DFT-r2SCAN predicts that Pd5Hg2Sb (P4/mmm) has a formation energy of -0.28 eV per atom.
DFT-r2SCAN gives NaY₃Sc₄Si₃Te (P4/nmm) an elongation of the equilibrium shape of 1, a flatness of the equilibrium shape of 4.13, a share of the equilibrium shape on its main form of face of 69 %, a mean surface energy of the equilibrium shape of 0.48 J/m², a formation energy of a 5 nm particle of -0.596 eV per atom and a sphericity of the equilibrium shape of 0.66.
DFT-r2SCAN predicts that the (211) surface of Nb2MoGe2 (P4/mbm) has a work function of 4.32 eV.
r2SCAN+rVV10 predicts that the Tl₅Te₃ (301) surface (I4/mcm) has a surface energy of 0.39 J/m².
DFT-r2SCAN predicts that the CdZnF₄ (001) surface (I4₁/a) has an ionization energy of 8.83 eV.
DFT-r2SCAN predicts that V₃₁O₄₉ (P1) has a volume of 10.3 Å³ per atom.
DFT-r2SCAN gives the (010) surface of BiF3 (Pnma) a surface energy of 0.53 J/m².
DFT-r2SCAN predicts that Mg₃GeN (Pm3̄m) has a volume of 15.2 Å³ per atom.
DFT-r2SCAN predicts that the Ir₂B (100) surface (P2₁/m) (slab: large) has an adsorption energy of N by r2SCAN of -0.12 eV, an adsorption energy of O by r2SCAN of -0.06 eV and an adsorption energy of N less that of O by r2SCAN of -0.06 eV.
DFT-r2SCAN gives the Ti₂TaAu₂N₂ (0001) surface (P6₃/mmc) a work function of 4.29 eV.
DFT-r2SCAN gives Co₈NiCu₆ (P3̄m1) a density of 9.16 g/cm³, an energy above competing phases of 33 meV/atom, a cohesive energy of 4.36 eV/atom and a states at Fermi level of 0.58 per eV per atom.
r2SCAN+rVV10 gives Sr4PdSe3 (Cmcm) (remark: another defect is cheaper) an energy of the cheapest swap of two unlike atoms of 4.27 eV.
r2SCAN+rVV10 gives Nb5MoSb4Te10 (Fmm2) a volume of 23.8 Å³ per atom.
DFT-r2SCAN predicts that RbNbB₂O₆ (Pna2₁) has a formation energy of -2.71 eV per atom.
DFT-PBEsol predicts that Zr₃Ta₆C₇ (P3̄1m) has a magnetic moment of 0.00 μB per atom.
DD-r2SCANH predicts that Li₂S₂O₇ (Pnma) has an excess of the least direct gap over the band gap by DD-r2SCANH of 0.00 eV.